Calculated properties

Q: What does r2SCAN+rVV10 on rev-vdW-DF2 geometries give for an ordered monolayer of the amine C8H19N (R-NH2 → RNH2*, R = octyl) on pristine Al(111) (areal density 3.63 nm⁻², 1-molecule supercell) (remark: not checked against measurements; a thicker slab binds a little more weakly)?
A: The grafting energy per molecule from the vapour onto the ungrafted surface (favourable when negative) is -1.30 eV.

Task: estimate the r²SCAN result for a Zn atom (bonded to 4 O; 2.94 Å from the defect) at an O vacancy (charge 0; the missing O was bonded to 1 In and 2 Ga; nearest metals Ga at 1.6 Å, In at 1.7 Å, Ga at 2.2 Å, Zn at 2.9 Å and In at 3.1 Å) in amorphous mixed oxide of indium, gallium and zinc in the atomic proportions 2:3:1 (remark: such values missed their lab check; a learned potential made the glass).
Answer: nuclear quadrupole coupling constant C_Q of ⁶⁷Zn 20.6 MHz and EFG tensor asymmetry 0.37

Q: What does HSE06 on r2SCAN geometries give for monoclinic β-Ga$_2$O$_3$ (C2/m) with 4.17% of the Ga atoms replaced by Pb (1.6×10²¹ cm⁻³) (periodic neutral impurity centers of C$_{1h}$ symmetry, 6 O in the first coordination shell, pristine r2SCAN lattice vectors, non-SOC calculation) (remark: not checked against measurements; another form is close in energy, and other methods may prefer it)?
A: The calculated mean energy of the minority-spin Pb s level in the gap (above the valence band edge) is 4.04 eV, the calculated bottom of the minority-spin Pb s level in the gap (above the valence band edge) is 3.93 eV, the calculated top of the minority-spin Pb s level in the gap (above the valence band edge) is 4.17 eV, the filling of the minority-spin Pb s level in the gap is 0.0 % and the share on Pb of the minority-spin Pb s level in the gap is 39 %.

Q: What does DD-PBE0 on HSE06 geometries give for substitutional Ta (Ta$_{Ge}$) in α-germanium (at the measured lattice, charge -1, spin 1, about Td symmetry, nucleus: Ta with 4 Ge at 2.52 Å, part of the defect and with the most spin)?
A: The Voronoi spin population of the atom is 1.310 electrons.